Calculated properties

Compound & Case & Functional & Result \\
\hline
H in place of one Rh atom 2.3 Å below the Al/Rh-terminated RhAl(110) surface & H sits at the side of the vacancy, whose formation is included & rev-vdW-DF2 & height of H relative to the top atomic plane of the clean surface -2.10 Å; Δr(H) relative to the lattice site 1.31 Å; shortest H–Rh distance 1.65 Å; Bader charge on H -0.42 e; greatest distance moved by a host atom 0.13 Å \\
subsurface interstitial H under the TiN(100) surface & 1.4 H atoms/nm², most stable site 2.15 to 4.3 Å deep & rev-vdW-DF2 & height of H relative to the top atomic plane of the clean surface -3.19 Å; shortest H–Ti distance 1.78 Å; shortest H–N distance 1.95 Å; Bader charge on H -0.32 e \\